At the DFT (PBEsol) level, N5 V1 W4 in I4/m (external pressure of 4.5 GPa) shows a change in volume of -1.261 %.
According to DFT (PBE), O6 Pb1 Sr1 Ti2 in P4mm (external pressure of 7.5 GPa) has a change in volume of -7.379 %.
According to DFT (PBEsol), O5 Sb1 Ta1 in I4mm (external pressure of 6 GPa) has a change in volume of -4.586 %.
At the r²SCAN+D3(BJ) level, Bi1 Sb3 Se3 Te3 in R3m (external pressure of 6 GPa) shows a change in volume of -11.19 %.
At the DFT (r2SCAN) level, Ge5C3 in P3m1 (at 8 GPa) shows a change in volume of -6.950 %.
According to PBE+D3(BJ), Br3 Cl3 Hf1 Zr1 in P31m (external pressure of 2 GPa) has a change in volume of -9.844 %.
At the DFT (PBE) level, In2 Ni1 Sn1 in P3m1 (external pressure of 4 GPa) shows a change in volume of -7.178 %.
At the DFT (PBEsol) level, AuBiSe2 in P3m1 (at 2 GPa) shows a change in volume of -6.083 %.
According to DFT (PBE), Hf1 S8 Zr3 in I-42m (external pressure of 0.5 GPa) has a change in volume of -0.590 %.
According to DFT (PBEsol), Mo1 N3 Ti2 in I4/mmm (external pressure of 4 GPa) has a change in volume of -1.219 %.
At the rev-vdW-DF2 level, C5 Ge1 Si4 in R3m (external pressure of 1.5 GPa) shows a change in volume of -1.835 %.
According to DFT (r2SCAN), Cd1 Pb1 S2 in P3m1 (external pressure of 4 GPa) has a change in volume of -7.836 %.
According to DFT (PBEsol), Mo1 O5 Zr1 in I4mm (external pressure of 8 GPa) has a change in volume of -6.462 %.
According to DFT (PBEsol), CdZnO2 in R3m (at 6 GPa) has a change in volume of -4.575 %.
According to DFT (PBEsol), Ge1 Si3 in P3m1 (external pressure of 1 GPa) has a change in volume of -1.099 %.
At the DFT (r2SCAN) level, Al2 Hf1 O6 Sr1 in R32 (external pressure of 4 GPa) shows a change in volume of -1.965 %.
According to DFT (LDA), Mg1 Se2 Zn1 in P63mc (external pressure of 2 GPa) has a change in volume of -3.083 %.
According to DFT (PBEsol), Ag1 Se1 Te1 Zr1 in R3m (external pressure of 2 GPa) has a change in volume of -2.558 %.
According to DFT (PBEsol), C1 Ge1 Sn1 Ta1 in P3m1 (external pressure of 2 GPa) has a change in volume of -2.038 %.
According to DFT (PBEsol), Co1 Rh1 in R-3m (external pressure of 1.5 GPa) has a change in volume of -0.601 %.
At the DFT (PBE) level, In2PN in P3m1 (at 1 GPa) shows a change in volume of -1.259 %.
According to DFT (PBEsol), Li2TaNbO6 in R3 (at 4 GPa) has a change in volume of -2.978 %.
According to DFT (PBEsol), I6 Na2 Pb1 Sn1 in P4/mmm (external pressure of 3 GPa) has a change in volume of -12.25 %.
According to DFT (PBE), B2 S2 Te1 in I41md (external pressure of 4.5 GPa) has a change in volume of -5.771 %.
At the DFT (PBEsol) level, Cs1 Nb2 O7 Tl1 in P4/mmm (external pressure of 2 GPa) shows a change in volume of -2.587 %.
According to DFT (PBEsol), O6 Pb1 Sr2 Zr1 in P4/mmm (external pressure of 3 GPa) has a change in volume of -1.949 %.
At the DFT (PBEsol) level, Lu2CoAl8 in P4/mmm (at 12 GPa) shows a change in volume of -9.602 %.
According to DFT (LDA), PbRu2SnO6 in P4/mmm (at 2 GPa) has a change in volume of -0.889 %.
According to DFT (PBE), Cu2 Mg1 O4 Si1 in P-3m1 (external pressure of 3 GPa) has a change in volume of -2.300 %.
According to DFT (PBEsol), Mn1 Mo1 N2 in P-6m2 (external pressure of 9 GPa) has a change in volume of -2.543 %.
At the DFT (PBEsol) level, Au1 Cu1 Ga2 O4 in P-6m2 (external pressure of 6 GPa) shows a change in volume of -3.321 %.
At the DFT (PBE) level, AuLi7O4 in R-3m (at 16 GPa) shows a change in volume of -18.73 %.